First-principles data

With r²SCAN with HSE06 band edges, we obtain for v(In) in Sr₂InTaO₆ (#14) (remark: further charges may be stable) a (2-/3-) defect level above the top of the valence band of 1.46 eV and a (2-/3-) defect level below the bottom of the conduction band of 4.38 eV.
Calculations on F(S) in AgMg₂InS₄ (#121) with HSE06 (remark: further charges may be stable) yield a (1+/1-) defect level above the top of the valence band of 1.98 eV and a (1+/1-) defect level below the bottom of the conduction band of 0.84 eV.
With r²SCAN+rVV10 with HSE06 band edges, we obtain for v(Te) in Cu₂CdSiTe₂Se₂ (#42) a (0/2-) defect level above the top of the valence band of 1.04 eV and a (0/2-) defect level below the bottom of the conduction band of 0.14 eV.
Calculations on neutral Va(O) in TaVO₄ (#109) (site 8b at 0 0.3 0.48, O-rich) with r²SCAN+U yield a defect formation energy of 6.11 eV.
With r²SCAN with HSE06 band edges, we obtain for Y(Ga) in yttrium gallium garnet (Y₃Ga₅O₁₂) (site 16a at 0 0 0) an emission bandwidth at 300 K for electron capture by a center of charge +1 of 0.70 eV.
Calculations on the (11-20) surface of InAlVF6 (P312) (ending in F over F, from the bulk band edges) with HSE06 yield an EA of 1.82 eV.
With DD-RSH-CAM, we obtain for v(O) in gamma-Y₂Si₂O₇ (#14) (site 2a at 0 0 0) (remark: further charges may be stable) a (2+/0) defect level above the top of the valence band of 5.41 eV and a (2+/0) defect level below the bottom of the conduction band of 3.33 eV.
Calculations on a dilute Fe impurity in body-centered cubic Mo with r2SCAN (remark: it replaces Mo) yield a solution energy relative to the elemental solute of 0.57 eV, an E_sol at the solubility limit of 0.57 eV, a volume change of -2.9 Å³ per solute atom and an impurity magnetic moment of 3.0 μB.
With r²SCAN+rVV10 with HSE06 band edges, we obtain for Tb(Cd) in CdInAsS (#160) (remark: 4f levels left out) a (1+/0) defect level above the top of the valence band of 0.91 eV and a (1+/0) defect level below the bottom of the conduction band of 0.01 eV.
With r2SCAN, we obtain for β-W-type Nb₃In(110) (top layer a half layer of In, then Nb) a Δz of surface In (positive away from the slab center) of 0.01 angstrom.
Calculations on a randomly mixed alloy of Hf₀.₂₅₉Sn₀.₇₄₁Se₂ (#164) with r²SCAN+rVV10 yield a volume per atom of 26.3 Å³ per atom.
Calculations on the F(O)-N(O) associate in baddeleyite (ZrO₂) with HSE06 yield a metastable (4+/3+) defect level above the top of the valence band of 1.18 eV, a metastable (4+/3+) defect level below the bottom of the conduction band of 4.03 eV, a metastable (3+/2+) defect level above the top of the valence band of 1.73 eV, a metastable (3+/2+) defect level below the bottom of the conduction band of 3.47 eV, a metastable (2+/1+) defect level above the top of the valence band of 1.82 eV and a metastable (2+/1+) defect level below the bottom of the conduction band of 3.38 eV.
With r²SCAN with HSE06 band edges, we obtain for v(S) in Cu₂AlBS₄ (#82) a (2+/0) defect level above the top of the valence band of 0.72 eV, a (2+/0) defect level below the bottom of the conduction band of 2.28 eV, a (0/1-) defect level above the top of the valence band of 2.31 eV, a (0/1-) defect level below the bottom of the conduction band of 0.69 eV, a (1-/2-) defect level above the top of the valence band of 2.77 eV and a (1-/2-) defect level below the bottom of the conduction band of 0.23 eV.
With r²SCAN+rVV10 with HSE06 band edges, we obtain for v(Te) in BiSb₇Te₁₂ (#12) (site 8j at 0.03 0.38 0.35, in the growth that favours it most) (remark: further charges may be stable) a formation energy ΔEf with the Fermi level at the center of the bandgap of 1.36 eV.
Calculations on a neutral Cu vacancy in Cu2In2O5 (Pna21) (site 4a at 0.01 0.16 0, Cu-rich) with r2SCAN yield a formation energy before relaxation of 3.80 eV and a change in total magnetization of 3 μB.
With HSE06, we obtain for the v(N)-Hᵢ associate in wurtzite AlN (#186) a (0/1-) defect level above the top of the valence band of 4.76 eV, a (0/1-) defect level below the bottom of the conduction band of 0.84 eV, a (1-/2-) defect level above the top of the valence band of 5.27 eV and a (1-/2-) defect level below the bottom of the conduction band of 0.33 eV.